formula	symmetry	system	method	remark	PAW-sphere p spin population of the atom [electrons]
wurtzite ZnO	P63mc	Li on Zn's site next to a vacancy of Zn, charge -2, spin 1/2, about C1 symmetry, nucleus: O with 4 Zn at 1.97 to 1.99 Å, 3.01 Å from the atom with the most spin	hybrid DFT (HSE06)	-	0.018
gallium(III) nitride (GaN)	-	H in an interstitial position, charge 0, spin 1/2, about C3v symmetry, nucleus: N with 4 Ga at 1.94 to 1.98 Å and 1 H at 2.14 Å, 2.14 Å from the atom with the most spin, mean of 3 alike	hybrid DFT (HSE06)	this charge is never the stable one	0.042
alpha-quartz SiO2	P3221	C on Si's site next to Ge on Si's site, charge +1, spin 1/2, about C1 symmetry, nucleus: O with 2 Si at 1.60 to 1.62 Å, 2.57 Å from the atom with the most spin	hybrid DFT (HSE06)	-	0.046
β-silicon nitride	-	Fe dopant on a Si site, charge 0, spin 2, about Cs symmetry, nucleus: N with 3 Si at 1.73 to 1.74 Å, 4.45 Å from the atom with the most spin	hybrid DFT (HSE06)	the ground state is unsure	-0.018
α-aluminum oxide	R-3c, No. 167	C dopant on an Al site, charge +3, spin 1, about C1 symmetry, nucleus: O with 4 Al at 1.88 to 2.05 Å, 2.41 Å from the atom with the most spin	hybrid DFT (HSE06)	-	0.176
monoclinic hafnia	P2_1/c, No. 14	La dopant on a Hf site, charge +2, spin 3/2, about C1 symmetry, nucleus: O with 1 O at 2.09 Å and 4 Hf at 2.20 to 2.45 Å, 7.0 Å from the atom with the most spin	hybrid DFT (HSE06)	a lower, rearranged state exists	0.389
Si2N2O	Cmc21	O on N's site next to interstitial H, charge -1, spin 1/2, about C1 symmetry, nucleus: O with 2 Si at 1.66 to 1.76 Å, 1.76 Å from the atom with the most spin	hybrid DFT (HSE06)	this charge is never the stable one	0.150
monoclinic HZO (HfZrO4)	Pc, No. 7	O vacancy, polar orthorhombic phase, Hf and Zr in alternate (001) planes, charge -1, spin 1/2, on the O site with 2 Hf and 2 Zr at a mean 2.19 Å, about C1 symmetry, nucleus: O with 2 Zr at 2.01 to 2.22 Å and 1 Hf at 2.08 Å, 2.22 Å from the atom with the most spin	hybrid DFT (HSE06)	-	0.012
monoclinic gallium(III) oxide	-	N dopant on an O site complexed with H in an interstitial position, charge +1, spin 1/2, on the O site with 3 Ga at a mean 1.87 Å, about C1 symmetry, nucleus: N with 3 Ga at 1.87 to 1.96 Å, part of the defect and with the most spin	hybrid DFT (HSE06)	this charge is never the stable one	0.575
monoclinic IGZO (InGaZnO4)	P2/m, No. 10	antisite Zn on the Ga sublattice complexed with H in an interstitial position, Ga and Zn ordered in rows, charge +1, spin 1/2, about C1 symmetry, nucleus: O with 1 Zn at 1.97 Å and 3 In at 2.17 to 2.19 Å, 2.88 Å from the atom with the most spin	hybrid DFT (HSE06)	-	0.046
4H-silicon carbide	P6_3mc, No. 186	N in an interstitial position complexed with N in an interstitial position, 4H polytype, charge +1, spin 1/2, about C1 symmetry, nucleus: N with 2 C at 1.42 to 1.43 Å and 1 Si at 1.67 Å, part of the defect and with the most spin	hybrid DFT (HSE06)	this charge is never the stable one	0.159
cubic yttria	-	oxygen divacancy, charge -1, spin 1/2, about C2 symmetry, nucleus: O with 4 Y at 2.22 to 2.34 Å, 2.34 Å from the atom with the most spin, mean of 2 alike	hybrid DFT (HSE06)	-	0.008
α-quartz GeO2	P3121	B on Ge's site, charge 0, spin 1/2, about C1 symmetry, nucleus: O with 2 Ge at 1.74 to 1.75 Å, 2.89 Å from the atom with the most spin	hybrid DFT (HSE06)	-	0.009
monoclinic ZrO2	P21/c	C on O's site next to interstitial H, charge 0, spin 1/2, on the O site with 3 Zr at a mean 2.09 Å, about C1 symmetry, nucleus: O with 3 Zr at 2.06 to 2.16 Å, 2.9 Å from the atom with the most spin	hybrid DFT (HSE06)	this charge is never the stable one	0.021